NH<sub>2</sub>/NH-terminated β-Si<sub>3</sub>N<sub>4</sub>(0001) (6.0 NH<sub>2</sub> nm⁻², 6.0 NH nm⁻²), band of the N-H stretch of hydrogen-bonded NH bonded to two Si (one mode per cell) at the reacting site after the step Ru(dmbd)(CO)3 → Ru(dmbd)(CO)2* + CO (dmbd = 2,3-dimethylbutadiene), 1.5 nm² cell by r2SCAN+rVV10 (remark: not checked against measurements; the product may have lower forms) => infrared intensity (per cell, field normal to the surface) 3.0 km/mol
gas-phase dissociation GaCl(NMe2)⁺ → GaCl + NMe2⁺ (rearranged) by ωB97M-V//ωB97X-D3(BJ) (remark: not checked against measurements; the ion is at best metastable) => dissociation energy at 0 K -0.72 eV
silver at a Σ7 (0001) twist boundary in hexagonal close-packed ruthenium, substituting for Ru, 0.75 solute atoms per nm² by r²SCAN => shortest Ag-Ru distance 2.51 Å, Bader charge of the Ag solute -0.11 e, expansion normal to the boundary, relative to the clean one 0.02 Å
B3 aluminum arsenide, interstitial B atom, in the lowest form on its migration path by HSE (remark: a rival form or path lies close; not checked against measurements) => lowest principal value of the elastic dipole (positive if it expands the crystal) (charge -1, Fermi level at the valence band top) 6.2 eV, middle principal value of the elastic dipole (positive if it expands the crystal) (charge -1, Fermi level at the valence band top) 6.7 eV, highest principal value of the elastic dipole (positive if it expands the crystal) (charge -1, Fermi level at the valence band top) 10.6 eV
Br loss from MoBr<sub>4</sub>* to give MoBr<sub>3</sub>* and Br* on the Si-terminated (110) facet of Mo<sub>3</sub>Si already carrying 14.8 H adatoms per nm², 1.35 nm² cell by harmonic transition-state theory on RPBE//rev-vdW-DF2 (remark: the layer rearranges into a higher form than its reference, and a lower one may exist; may be too fast, as any rise to the separated fragments isn't counted) => log10 of the reaction probability per collision from the gas (300 °C, if the layer doesn't block it) -1.3
amorphous InGaO_x (In/Ga = 1/2), Ga atom (bonded to 4 O; 3.67 Å from the defect) at interstitial H (charge -1; as H on metal; nearest metals Ga at 1.5 Å, In at 2.7 Å, Ga at 2.8 Å, Ga at 3.5 Å and Ga at 3.6 Å) by r²SCAN (remark: such values missed their lab check; a learned potential made the glass; usually not the lowest form at this charge; includes a lasting rearrangement of the glass) => quadrupole coupling C_Q of ⁷¹Ga -14.4 MHz, field-gradient asymmetry η 0.75
hydroxylated monoclinic HfO2(-111), with 2.3 terminal OH, 2.3 bridging OH and 2.3 H2O per nm², one impact of a neutral 25 eV Ar atom, incident along the normal, on a line that passes 1.16 Å from H 0.2 Å above the top and 1.18 Å from O 0.3 Å below the top, slab at 0 K, depths below the host's highest atom, negative above it by r2SCAN molecular dynamics (remark: the total energy wasn't well conserved; one trajectory, not a mean) => gain in potential energy (at 1.2 fs) -0.02 eV, gain in potential energy (at 7.1 fs) 0.08 eV, gain in potential energy (at 13 fs) 1.03 eV, gain in potential energy (at 19 fs) 3.91 eV, gain in potential energy (at 26.1 fs) 4.90 eV, gain in potential energy (at 33.9 fs) 3.80 eV
cubic yttria, substitutional N on the O site paired with substitutional F on the O site, charge +1, spin 1/2, about C1 symmetry, nucleus: Y with 5 O at 2.21 to 2.32 Å and 1 N at 2.48 Å, 2.48 Å from the atom with the most spin by DD-PBE0 on HSE06 geometries (remark: the isotropic part lacks core polarization) => isotropic ⁸⁹Y hyperfine coupling a -20.7 MHz, axial ⁸⁹Y hyperfine coupling b (A∥ = a + 2b) -6.77 MHz
TaCp2 adsorbed on N-terminated ε-TaN(10-11) by rev-vdW-DF2 (remark: this method missed its lab check) => formation energy (against Ta(s), CH4(g) and H2(g)) 7.73 eV
detachment of the hexafluoroacetylacetonato ligand from Ir(hfac)(CO) to form Ir(CO) on Ir(100) (reactant and both products adsorbed), hfac: hexafluoroacetylacetonate by harmonic transition-state theory on optB88-vdW//rev-vdW-DF2 (remark: the same calculation in rev-vdW-DF2 missed its lab check on barriers; a bond is so stretched that an adsorbate may be little more than its pieces; the barrier may be too low, as DFT didn't follow the whole path) => log10 of the forward rate constant in s⁻¹ (200 °C) 5.7, log10 of the forward rate constant in s⁻¹ (300 °C) 6.9, log10 of the forward rate constant in s⁻¹ (400 °C) 7.7
gaseous RuBrCl3 by ωB97M-V//ωB97X-D3(BJ) (remark: a ground state's spin is unsure) => ground-state spin multiplicity 1
Mo(CO)6(a) → Mo(CO)5(a) + CO(a) at the Si-terminated Mo5Si3(110) surface by harmonic transition-state theory on optB88-vdW//rev-vdW-DF2 (remark: the same calculation in rev-vdW-DF2 missed its lab check on barriers; a ligand is bound by another atom than usual) => log10 of the backward rate constant in s⁻¹ (300 °C, per site at unit coverages) -10.2
TiN(111)/orthorhombic Hf<sub>0.5</sub>Zr<sub>0.5</sub>O<sub>2</sub>/TiN(111) stack with 5.6 additional O atoms per nm², Ti atom (bonded to 3 N at 2.05 to 2.09 Å and 3 O at 2.13 to 2.18 Å; bonded to the added O; in the electrode's outer plane that the polarization points towards) at interstitial O (1.2 Å outside the electrode's outer plane that the polarization points towards) in a stack by LAK ΔSCF on r2SCAN geometries (remark: atoms' shifts narrowly missed their lab check; one small model of the interface; the oxide has a head-to-head domain wall; includes a wider rearrangement of the stack; atoms move off their sites) => core-level Ti 2p3/2 binding energy (from the Fermi level, calibrated to one measured line) 454.73 eV, core-level Ti 2p binding-energy shift (relative to the mean line inside the electrode without the defect) -0.29 eV
gas-phase ligand-exchange TS for WO(CH<sub>3</sub>)<sub>3</sub>F + Al(CH<sub>3</sub>)<sub>3</sub> → WO(CH<sub>3</sub>)<sub>4</sub> + Al(CH<sub>3</sub>)<sub>2</sub>F, singlet path, step 2 of 2 by ωB97X-D3(BJ) => magnitude of the imaginary frequency 85 cm-1, total Hirshfeld charge on the first reactant's atoms -0.14 e
diamond cubic silicon, interstitial Ni atom paired with substitutional In, charge 0, spin 1/2, about Cs symmetry, nucleus: Ni with 5 Si at 2.27 to 2.37 Å and 1 In at 2.53 Å, part of the defect and with the most spin by HSE (remark: transition-metal guests' couplings missed their lab check; much of the isotropic part may be the PAW potential's error; the orbital term is left out, and may be large) => principal ⁶¹Ni hyperfine value (smallest in size) 11.3 MHz, principal ⁶¹Ni hyperfine value (middle in size) 13.3 MHz, principal ⁶¹Ni hyperfine value (largest in size) 141 MHz, core-polarization part of the isotropic ⁶¹Ni hyperfine coupling 43.1 MHz
SiH(NMe2)3 adsorbed on Si0.5Ge0.5(100)-(2×1), with one Cl on each dimer atom, coverage 0.82 per nm², intact by HSE06-D3//r2SCAN+rVV10 (remark: not checked against measurements; the gap nearly closes, so it's sensitive to the cell and method; one random arrangement of the alloy) => adsorption energy (negative if bound) -0.54 eV